Computed values

Crystal & Case & Functional & Remark & Hopping barrier to a neighbouring vacant Ru site [eV] \\
\hline
Sn at an Ru site in a-Ru72B28 & unweighted average over sites & r2SCAN meta-GGA & not checked against measurements; a learned potential made the glass; only 1 site gave a value; sites were chosen for an easy hop of the host's atom & 0.53 \\